Calculated properties

* Cu₂SiS₂Te (#44): r2SCAN meta-GGA directional harmonic mean hole mass ⟨1/mh*⟩⁻¹ 0.369 mₑ
* Al₃AsSb₂ (#119): TASK directional harmonic mean hole mass ⟨1/mh*⟩⁻¹ 0.254 mₑ
* P2Te2S (R-3m): rVV10 directional harmonic mean hole mass ⟨1/mh*⟩⁻¹ 0.248 mₑ, shear modulus (VRH average) 24.72 GPa, aggregate Young's modulus Y (VRH) 61.46 GPa, elastic tensor component C11 111.0 GPa, elastic tensor component C12 22.64 GPa, elastic tensor component C13 19.75 GPa
* Ag₂CaS₂ (#164): r2SCAN meta-GGA directional harmonic mean hole mass ⟨1/mh*⟩⁻¹ 0.808 mₑ
* Al₄AsSb₃ (#121): DFT-LDA directional harmonic mean hole mass ⟨1/mh*⟩⁻¹ 0.196 mₑ, maximum zone-centre vibrational frequency of the computational cell 357.1 cm⁻¹
* ZnY₂GeO₆ (#146): optB86b-vdW (remark: doubtful) directional harmonic mean hole mass ⟨1/mh*⟩⁻¹ 1.921 mₑ
* SrAsPN₄ (#9): r2SCAN meta-GGA directional harmonic mean hole mass ⟨1/mh*⟩⁻¹ 2.120 mₑ
* AuCs₂Br (#63): r2SCAN meta-GGA directional harmonic mean hole mass ⟨1/mh*⟩⁻¹ 0.593 mₑ
* P₂Se₅ (#43): DFT (PBEsol) (remark: doubtful) directional harmonic mean hole mass ⟨1/mh*⟩⁻¹ 1.580 mₑ
* LiHTe (P21/m): r2SCAN meta-GGA (remark: doubtful: it relaxed to a cell whose proportions differ from the given one's by over 8%) directional harmonic mean hole mass ⟨1/mh*⟩⁻¹ 0.506 mₑ, shear modulus (VRH average) 7.23 GPa, aggregate Young's modulus Y (VRH) 18.22 GPa, Poisson's ratio (Hill) 0.259, polycrystalline longitudinal sound velocity 2.488 km s⁻¹
* In5GaP6 (P31m): DFT-LDA directional harmonic mean hole mass ⟨1/mh*⟩⁻¹ 0.133 mₑ
* Li₂TeI₆ (#148): r2SCAN+D3(BJ) directional harmonic mean hole mass ⟨1/mh*⟩⁻¹ 1.311 mₑ
* RbK2Cu3AsP (R3m): DFT-LDA directional harmonic mean hole mass ⟨1/mh*⟩⁻¹ 0.625 mₑ, shear modulus (VRH average) 16.68 GPa, aggregate Young's modulus Y (VRH) 42.97 GPa, maximum zone-centre vibrational frequency of the computational cell 377.2 cm⁻¹, Poisson's ratio (Hill) 0.288, polycrystalline longitudinal sound velocity 3.613 km s⁻¹
* Be2Zn2S3Se (Pm): r2SCAN meta-GGA directional harmonic mean hole mass ⟨1/mh*⟩⁻¹ 0.522 mₑ
* ScBaLiP₂ (#119): r2SCAN meta-GGA directional harmonic mean hole mass ⟨1/mh*⟩⁻¹ 0.712 mₑ
* Ag₄HF₃ (#221): DFT-LDA directional harmonic mean hole mass ⟨1/mh*⟩⁻¹ 0.456 mₑ
* GaInRb₂H₄ (#38): r2SCAN meta-GGA (remark: doubtful) directional harmonic mean hole mass ⟨1/mh*⟩⁻¹ 0.268 mₑ
* BiSbNb₂O₈ (#2): r2SCAN meta-GGA directional harmonic mean hole mass ⟨1/mh*⟩⁻¹ 1.831 mₑ, maximum zone-centre vibrational frequency of the computational cell 895.3 cm⁻¹, formation energy referenced to the P-1 phases of BiNbO₄ and SbNbO₄ -6.247 meV/atom
* AuCaSrAs (#216): DFT-LDA (remark: doubtful: the gap is so narrow that the bands may be inverted) directional harmonic mean hole mass ⟨1/mh*⟩⁻¹ 0.108 mₑ
* Mg3Hf2ZrIr3In3 (Imm2): r2SCAN meta-GGA (remark: doubtful) directional harmonic mean hole mass ⟨1/mh*⟩⁻¹ 0.544 mₑ
* TaNaO₂ (#194): DFT-LDA directional harmonic mean hole mass ⟨1/mh*⟩⁻¹ 0.602 mₑ, shear modulus (VRH average) 122.7 GPa, aggregate Young's modulus Y (VRH) 299.7 GPa, elastic tensor component C11 437.9 GPa, elastic tensor component C12 121.7 GPa
* SrSiTeO₆ (#188): r2SCAN+D3(BJ)-ATM directional harmonic mean hole mass ⟨1/mh*⟩⁻¹ 2.368 mₑ
* CdHg2MgTe4 (I-4): r2SCAN+D3(BJ)-ATM directional harmonic mean hole mass ⟨1/mh*⟩⁻¹ 0.183 mₑ
* Al₂BeTe₂Se₂ (#1): r2SCAN meta-GGA directional harmonic mean hole mass ⟨1/mh*⟩⁻¹ 0.433 mₑ, maximum zone-centre vibrational frequency of the computational cell 471.0 cm⁻¹, formation energy referenced to the I-4 phases of BeAl₂Te₄ and BeAl₂Se₄ 19.07 meV/atom